Q: What does r2SCAN meta-GGA give for Ni2Zr2Sb in No. 127?
A: The C11 is 238 GPa, the C12 is 91.8 GPa, the C13 is 119 GPa, the C33 is 182 GPa, the C44 is 68.6 GPa and the C66 is 61.7 GPa.

Task: estimate the r2SCAN meta-GGA result for Au3Mg5Ca2 in No. 36.
Answer: C44 18.7 GPa, C55 31.1 GPa and C66 29.4 GPa

Q: What does r2SCAN meta-GGA give for SnVSb in No. 70?
A: The C44 is 75.0 GPa, the C55 is 80.9 GPa and the C66 is 71.0 GPa.

Q: What does r2SCAN+rVV10 give for C9H10N4O3 in No. 2?
A: The C45 is 0.3 GPa, the C46 is -3.2 GPa and the C56 is 0.1 GPa.

Q: What does r2SCAN meta-GGA give for FeRu3Al4 in I4/mmm?
A: The C11 is 370 GPa, the C12 is 79.6 GPa, the C13 is 129 GPa, the C33 is 338 GPa, the C44 is 101 GPa and the C66 is 92.2 GPa.

Task: estimate the r2SCAN meta-GGA result for Fe5HfB2 in No. 71.
Answer: C44 111 GPa, C55 187 GPa and C66 160 GPa

Task: estimate the r2SCAN meta-GGA result for Al5Y3 in No. 63.
Answer: C11 124 GPa, C12 43.3 GPa, C13 48.4 GPa, C22 133 GPa, C23 37.6 GPa and C33 121 GPa

Task: estimate the r2SCAN meta-GGA result for Ta3NbMo2 in P4/mmm.
Answer: C11 334 GPa, C12 166 GPa, C13 162 GPa, C33 308 GPa, C44 45.9 GPa and C66 42.5 GPa

Q: What does r2SCAN meta-GGA give for double perovskite TaInBa2O6?
A: The C11 is 278 GPa, the C12 is 100 GPa and the C44 is 89.5 GPa.

Task: estimate the r2SCAN+rVV10 result for BiLa4SbAs2 in No. 10.
Answer: C11 108 GPa, C12 33.2 GPa, C13 45.9 GPa, C22 108 GPa, C23 46.1 GPa and C33 97.7 GPa

Task: estimate the r2SCAN+U result for CrNdTeO6 in No. 163.
Answer: C11 278 GPa, C12 129 GPa, C13 103 GPa, C33 193 GPa, C44 78.6 GPa and C15 28.1 GPa

Task: estimate the r2SCAN+rVV10 result for C6H6KNaO7 in No. 2.
Answer: C45 14.7 GPa, C46 11.5 GPa and C56 9.4 GPa